Simulation summary

Q: What does DFT-r2SCAN give for ZnAl<sub>2</sub>GeN<sub>4</sub> (space group I-42m, #121)?
A: The E<sub>form</sub> is -1.0 eV atom⁻¹.

Q: What does r²SCAN+rVV10 give for Sc<sub>2</sub>Ge<sub>5</sub>Te<sub>9</sub> (space group P31m, #157)?
A: The compression modulus is 27 GPa.

Q: What does r²SCAN+U give for MnGa3O6 (space group P1) (remark: the magnetic order is undecided)?
A: The max. atomic moment is 3.34 Bohr magnetons, the magnetization is 0.00 T and the magnetic energy difference ΔE = E<sub>other</sub> − E<sub>FM</sub> (lowest-energy other order) is 0.0 meV per magnetic atom.

Task: estimate the r²SCAN+rVV10 result for Hg<sub>2</sub>AuAlTe<sub>4</sub> (mercury gold aluminum telluride) (space group I-42m, #121).
Answer: E<sub>form</sub> -0.2 eV atom⁻¹